DFT results

With transition-state theory on ωB97M-V//r²SCAN+rVV10, we obtain for the reaction O-Fe(C5H5)* + NH3 → O-Fe(NH2)* + CpH (co-reactant's ligand exchange; following O-H* + FeCp2 → O-Fe(C5H5)* + CpH; the grafted Fe is bonded to one O and one OH of the surface) on α-cristobalite SiO2(101) with 4.9 single silanols per nm² (1.63 nm² cell) (remark: r2SCAN+rVV10 missed its lab check on barriers; a lower path may exist) a log10 k (s⁻¹) for barrier crossing from the adsorbed state, 400 °C of 0.4.